Calculated properties

| formula | system | theory | remark | ¹⁷O quadrupolar coupling constant C_Q [MHz] |
|---|---|---|---|---|
| underdense amorphous InGaZnO₄ of density 5.24 g/cm³ | O atom (bonded to 1 In and 2 Ga; 2.70 Å from the defect) at an O vacancy holding one H (charge +1; as H on metal; the missing O was bonded to 2 Ga and 1 Zn; nearest metals Ga at 1.9 Å, Zn at 2.7 Å, Ga at 3.1 Å, Zn at 3.2 Å and Ga at 3.3 Å) | HSE06 on r2SCAN geometries | such values missed their lab check; a learned potential made the glass | 6.05 |
| a-InZnO (In:Zn = 1:3) | O atom (bonded to 2 In and 2 Zn; 3.39 Å from the defect) at interstitial H (charge -1; as a hydroxyl; nearest metals In at 2.4 Å, Zn at 2.5 Å, Zn at 2.6 Å, Zn at 2.8 Å and Zn at 2.9 Å) | LAK on r2SCAN geometries | such values missed their lab check; a learned potential made the glass; it may ionize in a larger cell; metals trap two of the electrons, and in HSE06 such forms are almost never as stable as charge +1; includes a lasting rearrangement of the glass | 1.54 |